Calculated properties

Calculations on SnO₂ (tetragonal, P42/mnm) with 2.08% Ta occupancy of the Sn site (5.7×10²⁰ cm⁻³) (periodically repeated neutral dopants, lattice constants fixed at the undoped r2SCAN values, no SOC) with r2SCAN meta-GGA (remark: the same calculation in HSE06 missed its lab check) yield a Moss–Burstein shift from rigid-band filling of the pure host to the same electron concentration of 1.027 eV, an optical effective mass m*_opt from rigidly filling the undoped host's conduction band with as many electrons of 0.344 m₀ and an unscreened free-carrier plasma energy from rigid filling of the undoped host's conduction bands to the same electron concentration of 1.52 eV.

Calculations on dissociative electron ionisation of an isolated BH₂F molecule giving neutral BHF, H⁺ and 2 outgoing electrons with PBE0-D3(BJ)//ωB97X-D3(BJ) (remark: not checked against measurements) yield a reaction threshold energy from thermochemistry at 0 K of 17.91 eV.

With optB88-vdW//r2SCAN+rVV10, we obtain for the reaction MoCl5 → MoCl4* + Cl* at a full inhibitor layer of butyltrihydroxysilane (bound by Si(nBu)(OH)3 → SiC4H11O3* + ½ H2; 5.6 per nm²), less one molecule per cell, on TiN(100) (clean surface) (1.78 nm² of surface per supercell) (remark: not checked against measurements; an unconfirmed saddle) a TS energy relative to separated reactants of -0.99 eV and a change in transition-state energy due to the inhibitor (inhibited − uninhibited, most favorable site on each) of 4.08 eV.

With a collision-limit estimate on r2SCAN-D4//PBE0-D3(BJ), we obtain for the gas-phase reaction [AlH2(OEt)]2 → 2 AlH2(OEt) (remark: not checked against measurements) a common logarithm of an upper bound on the high-pressure-limit rate constant in s⁻¹ at 200 °C of -7.7, a common logarithm of an upper bound on the high-pressure-limit rate constant in s⁻¹ at 300 °C of -2.9 and a common logarithm of an upper bound on the high-pressure-limit rate constant in s⁻¹ at 400 °C of 0.5.

Calculations on the reaction SiH3F* → SiH3* + F* on Si-terminated TaSi2(10-12) with harmonic transition-state theory on rev-vdW-DF2 (remark: this method missed its lab check on barriers) yield a log10(k_f/s⁻¹) at 200 °C of 7.6, a log10(k_f/s⁻¹) at 300 °C of 8.4, a log10(k_f/s⁻¹) at 400 °C of 9.1, a lg(k_rev/s⁻¹) at 300 °C, site-normalised, unit coverages of 7.9 and a log10 of the fraction of gas-phase collisions with the surface that lead to reaction at 300 °C of -0.3.

With transition-state theory with Eckart tunneling on ωB97M-V//ωB97X-D3(BJ), we obtain for the gas-phase reaction Ru(tmm)(CO)2 + Si(NH2)(OSiH3)3 → RuH(NHSi(OSiH3)3)(tmm)(CO)2 (second reactant: a molecular model of an amino group on oxide; surface modeled: silicon oxynitride; tmm: trimethylenemethane) (remark: not checked against measurements; in ωB97M-V at 300 °C it's limited by the product's own Gibbs energy, so only an upper bound; the pair has a much lower bound form, so the molecule may stay on the site instead; a species has a lower, rearranged form; needs a change of spin, so may be far slower; a species is a high-lying triplet, not what would really form) a log10 of the ratio of the singlet-path reaction rate to the collision rate at 100 °C in the high-pressure limit of -26.7, a log10 of the ratio of the singlet-path reaction rate to the collision rate at 200 °C in the high-pressure limit of -22.4, a log10 of the ratio of the singlet-path reaction rate to the collision rate at 300 °C in the high-pressure limit of -19.5 and a log10 of the ratio of the singlet-path reaction rate to the collision rate at 400 °C in the high-pressure limit of -17.5.

Calculations on the gas-phase reaction [InCl2(NEtMe)]2 → 2 InCl2(NEtMe) with a collision-limit estimate on ωB97M(2)//PBE0-D3(BJ) (remark: not checked against measurements) yield a common logarithm of an upper bound on the high-pressure-limit rate constant in s⁻¹ at 200 °C of -7.4, a common logarithm of an upper bound on the high-pressure-limit rate constant in s⁻¹ at 300 °C of -2.5 and a common logarithm of an upper bound on the high-pressure-limit rate constant in s⁻¹ at 400 °C of 0.9.

With r2SCAN+rVV10, we obtain for a freestanding (011)-oriented Hf₀.₅Zr₀.₅O₂ thin film 8 cation layers thick, cut from the ferroelectric orthorhombic Pca2_1 phase (polar c axis, alternating Hf and Zr planes, 1×2 supercell, 3 F⁻ adsorbed on the positive surface and 3 O replaced by F on the negative surface per 75 Å² cell) (remark: not checked against measurements) an average bond length in cation layer 1 from the positive polar surface of 2.069 Å, an average bond length in cation layer 2 from the positive polar surface of 2.140 Å, an average bond length in cation layer 3 from the positive polar surface of 2.149 Å, an average bond length in cation layer 4 from the positive polar surface of 2.156 Å, an average bond length in cation layer 5 from the positive polar surface of 2.149 Å and an average bond length in cation layer 6 from the positive polar surface of 2.139 Å.

Calculations on cubic iridium (Ir) (space group Fm-3m) with RPBE (remark: not checked against measurements) yield an Ir Frenkel pair formation energy for well-separated defects of 9.52 eV.

With r2SCAN with HSE06 band edges + a hydrogenic model with r2SCAN's band mass, we obtain for interstitial potassium (Kᵢ) in beta-gallia (under the most favourable growth conditions for the dopant, Δμ_K = -1.52 eV relative to the elemental phase) (remark: a lower state may be missing; not checked against measurements) a defect formation energy of the 0 charge state for E_F at the valence band edge of 6.57 eV.

Calculations on gaseous IF4 (name: iodine tetrafluoride) with B2GP-PLYP-D3(BJ)//ωB97X-D3(BJ) (remark: not checked against measurements) yield an IP_vert of 11.40 eV, an adiabatic IE of 9.73 eV, an E(neutral) − E(anion) with both at the neutral equilibrium geometry of 3.44 eV, an EA_adiab of 4.82 eV and a vertical photodetachment energy of the anion of 5.23 eV.

Calculations on one Cl atom replacing one O atom in amorphous In-Zn oxide (In:Zn atomic ratio 1:3) (averaged over sites) with HISS (remark: a learned potential made the glass; not checked against measurements; some sites trap no further electrons; some of its traps are shallow in r2SCAN, and may ionise in a larger cell) yield a transition level ε(1+/1−) measured down from the CBM of -1.09 eV.

Calculations on an O atom (bonded to 3 Ga; 2.78 Å from the defect) at an O vacancy holding two H (charge 0; as two H on metals; the missing O was bonded to 3 Ga; nearest metals Ga at 1.9 Å, Ga at 2.0 Å, Ga at 2.4 Å, Ga at 3.3 Å and Ga at 3.4 Å) in amorphous Ga-Zn mixed oxide with a molar Ga-to-Zn ratio of 2:1 with LAK on r2SCAN geometries (remark: such values missed their lab check; a learned potential made the glass) yield a ¹⁷O quadrupole coupling constant (C_Q) of 5.39 MHz.

With rev-vdW-DF2, we obtain for BF adsorbed on Mo(111) a smallest bond length between B of the adsorbate and Mo of the surface of 2.13 Å and a length of the B–F bond in the adsorbed state of 1.35 Å.

With r2SCAN meta-GGA, we obtain for a lithium dopant on a zinc site (LiZn) in rhombohedral IGZO (ZnInGaO₄) (space group R3m) (remark: this charge state isn't settled) a Li local moment for q = +2 (PAW sphere) of 0.00 Bohr magnetons.

With DFT (PBEsol), we obtain for germanium-alloyed rutile TiO₂ containing 7 Ge in place of Ti per 8 formula units (one quasi-random cell, stress-free, space group Immm, the ideal rutile cell's axes a ≤ b, single domain at 0 K and fixed strain) (remark: the same calculation in r2SCAN+rVV10 missed its lab check; undoped rutile TiO2 comes out much too soft) an ε_r along b between E = −1 and +1 MV/cm of 22.3, a ΔP_b from 0 to 1 MV/cm (E ∥ b) of 1.88 μC/cm2 and a dielectric energy density at an applied field of 1 MV/cm in the b direction of 0.94 J/cm³.